Lu2C (R-3m) | DFT-PBE | Js: 0.03 T | abs((N_↑ − N_↓)/(N_↑ + N_↓)) at EF: 31 %